Task: estimate the MACE-MPA-0 (machine-learned potential) result for aluminum orthoniobate (P-4m2) (keeping the ScNbO4 lattice).
Answer: frequency of the lowest Γ-point optical mode (negative values denote imaginary frequencies) 11.74 1/cm

Task: estimate the DFT (PBE) result for TiSiC2 (P63mc).
Answer: frequency of the lowest Γ-point optical mode (negative values denote imaginary frequencies) 81.90 1/cm